Relaxed structures from a DFT study of the reaction Si2H6* → SiH3SiH2* + H* on Si-terminated MnP-type RhSi(011) (axes b < a < c) precovered with 10.1 F per nm²

They can include metastable forms and reference structures, such as a clean host or a free molecule. Learned potentials proposed many of the starting structures, and made any amorphous part.

A slab (F16Rh48Si48), relaxed in rev-vdW-DF2 with the first 48 atoms held:
112
Lattice="13.2151 0 0 -5.5688 11.9845 0 0 0 25" pbc="T T F"
Si 12.645 1.027 6
Si 5.431 1.414 6
Si 7.949 4.023 6
Si 0.735 4.41 6
Si 3.253 7.019 6
Si 9.255 7.406 6
Si -1.443 10.016 6
Si 4.559 10.403 6
Rh 10.353 0.718 6.726
Rh 1.421 2.201 6.726
Rh 5.657 3.714 6.726
Rh 9.94 5.197 6.726
Rh 0.961 6.71 6.726
Rh 5.244 8.194 6.726
Rh -3.735 9.707 6.726
Rh 0.548 11.19 6.726
Rh 3.475 0.243 6.992
Rh 7.711 1.756 6.992
Rh -1.221 3.239 6.992
Rh 3.015 4.752 6.992
Rh 7.298 6.235 6.992
Rh -1.681 7.748 6.992
Rh 2.602 9.231 6.992
Rh 6.838 10.744 6.992
Si 3.701 2.543 7.718
Si 9.702 2.93 7.718
Si -0.995 5.539 7.718
Si 5.006 5.926 7.718
Si 7.524 8.535 7.718
Si 0.31 8.922 7.718
Si 2.828 11.531 7.718
Si -4.386 11.918 7.718
Si 0.161 2.173 8.795
Si 6.162 2.559 8.795
Si 8.68 5.169 8.795
Si 1.466 5.556 8.795
Si 3.984 8.165 8.795
Si -3.23 8.552 8.795
Si -0.712 11.161 8.795
Si 5.289 11.548 8.795
Rh 6.848 0.35 9.521
Rh 11.084 1.863 9.521
Rh 2.152 3.346 9.521
Rh 6.388 4.859 9.521
Rh -2.544 6.343 9.521
Rh 1.692 7.856 9.521
Rh 5.975 9.339 9.521
Rh -3.004 10.852 9.521
Rh 4.224 1.389 9.747
Rh -0.475 4.377 9.749
Rh 8.058 7.384 9.717
Rh -0.963 8.908 9.742
Rh 3.364 10.382 9.717
Rh 7.584 11.931 9.747
Rh 8.463 2.945 9.77
Rh 3.725 5.902 9.755
Si 9.114 0.701 10.489
Si 1.947 1.11 10.505
Si 4.433 3.717 10.545
Si 10.471 4.112 10.535
Si -0.263 6.699 10.499
Si 5.748 7.078 10.456
Si 8.256 9.691 10.475
Si 1.067 10.075 10.459
Si 11.64 0.771 11.628
Si 6.955 3.779 11.604
Si -2.408 9.774 11.647
Si 5.551 0.556 11.671
Si 0.879 3.442 11.651
Si 9.455 6.406 11.672
Si 2.274 6.727 11.694
Si 4.721 9.397 11.708
Rh 3.302 0.069 12.148
Rh -1.392 3.056 12.147
Rh 2.399 9.11 12.145
Rh 6.781 10.507 12.146
Rh 7.646 1.539 12.155
Rh 2.862 4.437 12.222
Rh 7.128 6.169 12.177
Rh -1.743 7.546 12.261
Rh 0.633 1.048 12.409
Rh 9.137 4.08 12.432
Rh 4.561 7.16 12.409
Rh -0.118 10.191 12.424
Rh 0.322 5.748 12.483
Rh 8.827 8.676 12.482
Rh 4.092 11.673 12.495
Rh 5.068 2.884 12.579
Si 0.49 8.016 13.29
Si 6.545 8.268 13.291
Si 1.9 11.084 13.648
Si 9.605 1.858 13.671
Si -4.537 10.832 13.675
Si 5.848 4.897 13.756
F 11.151 2.324 14.183
F -2.988 11.294 14.177
F 1.455 2.139 14.322
Si 2.58 3.374 14.29
Si -2.106 6.41 14.293
F 6.724 0.357 14.402
F 9.898 5.283 14.38
F 4.716 5.609 14.688
F -0.89 5.447 14.787
F 3.855 2.533 14.865
F 6.829 4.291 14.883
F 0.645 7.991 14.891
F 6.387 8.39 14.884
F 2.521 10.383 14.964
F 8.95 1.859 15.134
F 8.02 10.859 15.137
F 2.091 4.28 15.503
F -2.446 7.359 15.526
